1. gaseous C2H3⁻, singlet, anion of: vinyl radical: ωB97X-D3(BJ) Hirshfeld charge summed over the atoms of the CH moiety -0.62 e, Hirshfeld charge summed over the atoms of the CH2 moiety -0.38 e
2. gaseous nacnac⁻, singlet, anion of: the neutral radical of the N,N'-dimethyl-2,4-pentanediiminato ligand: ωB97X-D3(BJ) Hirshfeld charge summed over the atoms of the CH moiety -0.20 e
3. gaseous HCNH⁺, singlet, cation of: iminomethyl radical: ωB97X-D3(BJ) Hirshfeld charge summed over the atoms of the CH moiety 0.62 e, Hirshfeld charge summed over the atoms of the NH moiety 0.38 e
4. gaseous thd, name: the neutral radical of the 2,2,6,6-tetramethyl-3,5-heptanedionato ligand: ωB97X-D3(BJ) Hirshfeld charge summed over the atoms of the CH moiety 0.08 e, Hirshfeld spin per CH3 unit 0.00, lowest Hirshfeld spin population on one C atom that bears no H 0.00, highest Hirshfeld spin population on one C atom that bears no H 0.02, lowest Hirshfeld spin population on a single O atom 0.16, highest O Hirshfeld spin population 0.20